the reaction SiH3Cl* → SiH3* + Cl* on Si-terminated C54-TiSi2(111) precovered with 3.7 N(CH3)2 per nm², 1.36 nm² cell by harmonic transition-state theory on optB88-vdW//rev-vdW-DF2 (remark: the same calculation in rev-vdW-DF2 missed its lab check on clean surfaces' barriers; an adsorbed state may be short-lived; it may split as it lands; the layer rearranges into a higher form than its reference, and a lower one may exist) → base-10 logarithm of the forward reaction rate constant in s⁻¹ at 200 °C 2.1, base-10 logarithm of the forward reaction rate constant in s⁻¹ at 300 °C 3.6, base-10 logarithm of the forward reaction rate constant in s⁻¹ at 400 °C 4.6